{"formula": "InGaZnO4", "sg": "No. 10", "case": "substitutional Tc on the Ga site, Ga and Zn ordered in rows, charge +3, spin 1/2, about Cs symmetry, nucleus: Ga with 5 O at 1.84 to 2.09 Å, 3.44 Å from the atom with the most spin, mean of 2 alike", "xc": "HSE06", "CQ(⁶⁹Ga) [MHz]": 44.2, "η": 0.41, "spin-up minus spin-down electron count in the atom's Voronoi cell [electrons]": 0.001}
{"formula": "additional hafnium atom in the amorphous Ru50Ta50 matrix", "case": "seeded in the largest open-volume sites and relaxed, site-averaged", "xc": "r2SCAN", "remark": "not checked against measurements; a learned potential made the glass; some hops end in hardly any well", "formation energy of the saddle-point configuration of the lowest-barrier hop, with μ_Hf = E(bulk Hf) [eV]": 1.98}
{"formula": "Cu2O(100) with 5.6 bridging OH per nm² (a model of copper's native oxide)", "case": "reaction [C5H7O2]* + Ru(tmm)(CO)3 → [C5H7O2]Ru(tmm)(CO)2* + CO (Ru(tmm)(CO)3 = tricarbonyl(trimethylenemethane)ruthenium) at a full inhibitor layer of acetylacetone (enol) (bound by Hacac + OH* → C5H7O2* + H2O; 2.8 per nm²), less one molecule per cell,, 1.43 nm² cell", "xc": "HSE06-D3(BJ)//r2SCAN+rVV10", "remark": "not checked against measurements", "ΔE, separated reactants → adsorbed products [eV]": 1.15}
{"formula": "amorphous In-Zn mixed oxide with a molar In-to-Zn ratio of 1:2", "case": "O atom (neighbours Zn at 1.89 Å (which has 3 O), Zn at 1.99 Å (3 O), Zn at 2.03 Å (4 O), Zn at 2.31 Å (5 O), In at 2.64 Å (6 O); 2.53 Å from the defect) at an O vacancy (charge +1; the missing O was bonded to 3 Zn; nearest metals Zn at 1.7 Å, Zn at 1.8 Å, Zn at 2.1 Å, Zn at 2.9 Å and Zn at 3.2 Å)", "xc": "HSE06 on r2SCAN geometries", "remark": "not checked against measurements; a learned potential made the glass; it may ionize in a larger cell; this form is never the stable one in HSE06", "isotropic hyperfine interaction constant of the ¹⁷O nucleus [MHz]": -40.6, "oxygen-17 principal hyperfine parameter A of smallest magnitude [MHz]": -29.0, "intermediate-magnitude principal value of the ¹⁷O hyperfine tensor [MHz]": -29.2, "largest-magnitude principal component of the oxygen-17 hyperfine interaction [MHz]": -63.5}